C interstitial near the SiO2/4H-SiC(1-100) interface, 0.9 Å into the 4H-SiC from interface 1, bonded to 3 C at charge +2, bonded to 3 C + 1 Si at charge -4 / HSE06 hybrid DFT (remark: one site in one model; includes a wider rearrangement of the stack; the defect moves or rebonds away from this site; this method missed its lab check) / thermodynamic charge-state transition energy (+2/+1) measured from the valence band top of 4H-SiC: 0.54 eV / +2/+1 defect level measured down from the conduction-band bottom of 4H-SiC: 2.59 eV / E(+2/+1) − EV, with EV of amorphous SiO2: 2.69 eV / EC − Et (+2/+1, a-SiO2): 4.78 eV / thermodynamic charge-state transition energy (+1/0) measured from the valence band top of 4H-SiC: 1.58 eV / +1/0 defect level measured down from the conduction-band bottom of 4H-SiC: 1.55 eV